Computed values

DFT (r2SCAN) run on rhombohedral (NH4)2PbBiTe2F3 in No. 160 finished: net moment = 0.0 μB per atom
DD-r2SCANH with spin-orbit coupling run on monoclinic Cs2NaAs3O9 in No. 14 finished: theoretical band gap = 7.6 eV
phonons alone in PBEsol, with the spins held in order, at 300 K run on hexagonal GdFeNi2 in No. 194 finished: phonon-limited mean free path of electrons at 300 K = 6.2 nm, phonon-limited resistivity at 300 K = 59.81 μΩ cm
Boltzmann equation in PET-MAD, on a structure that the potential relaxed and DFT didn't run on trigonal PdGe2O6 in No. 162, temperature: 300 finished: mean lattice thermal conductivity at 300 K by the Boltzmann equation in a learned potential = 34.45 W/(m K), lattice thermal conductivity in its best direction at 300 K by the Boltzmann equation in a learned potential = 35.14 W/(m K), lattice thermal conductivity in its worst direction at 300 K by the Boltzmann equation in a learned potential = 34.11 W/(m K), ratio of the best direction's lattice thermal conductivity to the worst's at 300 K by the Boltzmann equation in a learned potential = 1.03, mean lattice thermal conductivity with one isotope of each element at 300 K by the Boltzmann equation in a learned potential = 36.26 W/(m K), mean width of the phonons, as a share of their frequency, at 300 K by the Boltzmann equation in a learned potential = 0.81 %
r2SCAN+rVV10 run on ZrTe3 in P21/m finished: plasma frequency along a = 5.23 eV, plasma frequency along b = 2.31 eV, plasma frequency along c = 1.03 eV, highest plasma frequency of any direction = 5.23 eV
r2SCAN+U run on Ag5NiCo3MnO10 in C2 finished: density = 7.31 g/cm³, energy above competing phases = 8 meV/atom
r2SCAN+rVV10 run on KTl3Mn2Sn2Te8 in P222 finished: shear modulus = 15 GPa, Young's modulus = 37 GPa
r2SCAN with independent particles and r2SCAN's gap run on rutile TiO2 in P42/mnm, gap: own, wavelength: 589, thickness: 500 finished: spread of the onset of absorption between polarisations = 0.02 eV, absorption coefficient at 589 nm = 0.00 per μm, limiting solar efficiency of a film 500 nm thick = 7.6 %, electronic permittivity by independent particles = 7.00 [measured: electronic permittivity 7.37 (rutile, weighted mean over directions)]